Calculations on a Ga atom (bonded to 4 O at 1.82 to 1.85 Å) in amorphous In-Ga-Zn-O (In:Ga:Zn = 2:3:1) (pristine, quenched model 4) with DFT-r2SCAN (remark: such values missed their lab check; a learned potential made the glass) yield a ⁷¹Ga C_Q of -5.4 MHz and an EFG asymmetry parameter η of 0.83. With B3LYP-D4/C-PCM, we obtain for the intermediate that forms as the OH⁻ ion splits the In–P bond of an aqueous In(OH)2(H2O)-PH2 cluster used to model InP (2 further explicit waters, etchant at 1 mol/L, hydrolysis; at this point: with the bond broken and no new group other than water on the metal) an In-P bond distance (bond to the leaving group) of 4.331 Å. Calculations on a surface O atom (bonded to H, and to Si of the adsorbate; donating an H bond to O; 0.1 Å below the adsorbate-free surface's top heavy atom; one of 2 alike) beside reacted SiH2I2 (split into H3IO2Si (with H2O2 from the slab, with no bond to the surface), H (on Ge) and I (on Ge)) on (2×1)-reconstructed Ge(100) surface with one Ge–OH and one Ge–H per dimer, all Ge–OH on the same side of the row (coverage = 0.78/nm2) with r2SCAN ΔSCF on r2SCAN+rVV10 geometries (remark: its lab check passed, but had no case like this; other products may be lower) yield an O 1s core-level binding energy (CLBE, from the surface's pre-adsorption vacuum level, aligned to one measured peak) of 536.62 eV. Calculations on the (O_F–F_i) defect complex in cubic CaF2 (Fm-3m) (charge -1, C3v symmetry, local vibrational mode: the 3rd highest of 3, mostly of atoms other than the defect's O and F) with RPBE at r2SCAN's lattice (remark: may lie within the host's longitudinal optical band) yield a harmonic vibrational frequency of 450 cm-1. With PBEsol on HSE06 geometries, we obtain for the Zn_Y defect in cubic Y2O3 (Ia-3) (charge 0, spin 1/2, on the Y site with 6 O at a mean 2.28 Å, about C1 symmetry, nucleus: Y with 6 O at 2.22 to 2.33 Å, 2.33 Å from the atom with the most spin) (remark: a lower, rearranged state exists; the isotropic part lacks core polarization) a ⁸⁹Y Fermi contact coupling a_iso of 4.95 MHz and an axial component b of the ⁸⁹Y hyperfine tensor (where A∥ = a + 2b) of -0.13 MHz. Calculations on the reaction CH3OH* → CH3* + OH* on Mo(110) precovered with 1.7 C6H6 per nm² (1.75 nm² cell) with optB88-vdW//rev-vdW-DF2 (remark: not checked against measurements) yield a ΔE_r (each adsorbed species calculated separately) of -1.79 eV. With DFT-r2SCAN, we obtain for tetragonal VAl3 (I4/mmm) (D0₂₂-type, [110] shear on (001), only the resolved shear stress nonzero) (remark: run without spin, though a magnetic state lies lower at the highest stress; past the first instability in r2SCAN) a V-Al bond length (most elongated bond of this type) under a shear strain of 21% of 3.084 Å, a V-Al bond length (most elongated bond of this type) under a shear strain of 24.5% of 3.145 Å and a V-Al bond length (most elongated bond of this type) under a shear strain of 28% of 3.207 Å. With r2SCAN on HSE06 geometries, we obtain for the (Ge_Al–V_Al) defect complex in 2H-AlN (charge +1, spin 3/2, about Cs symmetry, nucleus: N with 1 Ge at 1.81 Å and 2 Al at 1.85 Å, 3.41 Å from the atom with the most spin) a quadrupolar coupling constant C_Q for nitrogen-14 of 1.81 MHz and an atomic spin population (Voronoi partitioning) of 0.209 electrons. Calculations on HfS2 (P-3m1) with As on 2.08% of the S sites (6.2×10²⁰ cm⁻³) (bulk layered crystal, periodic array of neutral dopants, at the undoped r2SCAN+rVV10 lattice, no spin-orbit coupling) with HSE06 on r2SCAN+rVV10 geometries (remark: not checked against measurements) yield a magnetic moment per dopant atom of 1 μ_B, a local spin moment m_As of 0.30 μ_B and a magnetic moment on the nearest neighbors of As of 0.06 μ_B. Calculations on Re on W's site in W2C (P-31m) with DFT-r2SCAN yield a Bader charge on Re of 0.36 e, a μ(Re) of 0 μ_B, a relaxation volume of -0.8 Å^3 and a shortest rhenium-carbon distance of 2.06 Å. Calculations on the (Sc_Si–C_i) defect complex in 4H-SiC (P63mc) (Si(k) site, total magnetization 0 μ_B (q = -1) and 1 μ_B (q = -2)) with HISS (remark: such barriers missed their lab check, and real ones can be far lower) yield a classical electron capture barrier at charge -1 from the configuration coordinate diagram of 0.01 eV and a Marcus activation energy for electron capture by the defect in charge state -1 of 0.00 eV. Calculations on a C atom (in C2H6In; bonded to 3 H and In; C-In 2.16 Å) of the adsorbed product of the step InMe3 → InMe2* + Me* on InP(110) (clean surface) (coverage = 0.68/nm2) with r2SCAN ΔSCF on r2SCAN+rVV10 geometries (remark: not checked against measurements; the product may have lower forms) yield a C 1s XPS chemical shift vs. gas-phase In(CH3)3 (C bonded to 3 H and In) of -0.68 eV, an initial-state C 1s chemical shift relative to C bonded to 3 H and In in gaseous trimethylindium (InMe3) of 0.88 eV and a final-state (screening) part of the C 1s shift relative to C bonded to 3 H and In in gaseous InMe3 of -1.56 eV.